compound	system	functional	remark	result
gaseous MoO2Cl2(thf)	name: dichlorodioxo(tetrahydrofuran)molybdenum	binary-encounter-Bethe (BEB) theory on Hartree-Fock orbitals with an ωB97M-V threshold	not checked against measurements	peak total electron-impact ionization cross section 22.3 Å²; electron energy at the peak of the ionization cross section 84 eV
gaseous Mg(SiH3)Cl	name: chloro(silyl)magnesium	binary-encounter-Bethe (BEB) theory on G0W0 levels//ωB97X-D3(BJ)	this method missed its lab check	peak total electron-impact ionization cross section 11.5 Å²